diamond-cubic germanium (Fd-3m, No. 227), F_i-C_Ge pair, at the experimental lattice constants, -1 charge state, C_2v symmetry by DFT (PBEsol) (remark: the cell may be too small) => mean C–Ge distance over 4 neighbors of the defect C atom in a 64-site cell with one k-point 2.101 Å, mean F–Ge distance over 2 neighbors of the defect F atom in a 64-site cell with one k-point 2.163 Å
non-crystalline Ga2O3, Ga atom (neighbours O at 1.79, 1.83, 1.86 and 2.02 Å; nearest metal Ga at 2.82 Å; 2.17 Å from the defect) at an O vacancy (charge +1; the missing O was bonded to 3 Ga; nearest metals Ga at 1.9 Å, Ga at 2.2 Å, Ga at 3.1 Å, Ga at 3.1 Å and Ga at 3.2 Å) by HSE06 on r²SCAN geometries (remark: a learned potential made the glass; this form is never the stable one in HSE06) => s-projected atomic spin population (PAW sphere) 0.004 electrons, spin-up minus spin-down p occupancy of the atom's PAW sphere 0.007 electrons, n_d↑ − n_d↓ in the atom's PAW sphere 0.002 electrons